K₅Sr₂Bi₃ [I4/mmm], (100)-oriented surface, 11.5 Å thick; DFT (PBEsol); E_vac − E_CBM 2.61 eV
In₂GaAl₂As₅ [R3m], (112̄0)-oriented surface, 4.1 Å thick; PBEsol+D3(BJ); E_vac − E_CBM 3.54 eV
α-divanadium pentoxide [Pmmn], (010)-oriented surface, 5.8 Å thick; r2SCAN meta-GGA; E_vac − E_CBM 5.17 eV; vs experimental value: V2O5 (Pmmn): electron affinity = 6.46 eV
Li₃AlGa₂S₆ [C2], atomically thin sheet, thickness of 2 layers; PBE+D3(BJ); E_vac − E_CBM 4.50 eV
alpha-PbO [P4/nmm], sheet, 2 layers; HSE06@PBE; E_vac − E_CBM 2.16 eV
ScAlN₂ [P4/mmm], (110)-oriented surface, 6.4 Å thick; DFT (PBE); E_vac − E_CBM 2.15 eV
dibismuth triselenide, atomically thin sheet; PBE+D3; E_vac − E_CBM 5.15 eV
CaF2 [Pmc21], (010) surface, 8.3 Å film; r2SCAN meta-GGA; E_vac − E_CBM 1.93 eV